reaction MoF2(OH)(g) + e⁻ → MoF(OH)⁺(g) + F⁻(g) + e⁻ by PBE0-D3(BJ)//ωB97X-D3(BJ) (remark: not checked against measurements) → thermodynamic threshold energy at 0 K 10.07 eV
diamond (C), Cu_{C} center, M_tot = 3 μ_B at q = 0, M_tot = 2 μ_B at q = -1 by DD-r2SCAN (remark: such values missed their lab check) → classical (Franck-Condon) emission energy for radiative electron capture at charge 0 2.54 eV, E_opt (vertical), electron photoionization to the conduction band from charge -1 2.92 eV, vertical photoluminescence energy for hole capture at charge -1 2.67 eV, vertical optical transition energy for hole ionization at q = 0 3.04 eV
hydroxylated α-Al2O3(0001) with 15.3 bridging OH/nm², after adsorption of 5.8 HF/nm², surface area of 1.37 nm² per cell by r2SCAN+rVV10 (remark: a rebuilt layer, which a real surface needn't reach) → HOMO level of the slab's upper half relative to vacuum -7.13 eV, CBM of the slab's upper half vs. vacuum -0.94 eV
wurtzite GaN:Ge with 12.5% cation-site substitution and 4.17% of cation sites vacant for charge compensation, stress-free, Ga40Ge6N48 SQS supercell, one configuration by DFT-PBEsol (remark: not checked against measurements) → a 3.179 Å, unit-cell parameter c 5.172 Å